1. wurtzite GaN, Tc-on-Ga substitution, charge +2, spin 1, about C3v symmetry, nucleus: Ga with 4 N at 1.92 to 2.04 Å, 3.21 Å from the atom with the most spin, mean of 3 alike: DD-PBE0 on HSE06 geometries e²qQ/h for ⁶⁹Ga 31.5 MHz, N↑ − N↓ in the atom's Voronoi cell 0.013 electrons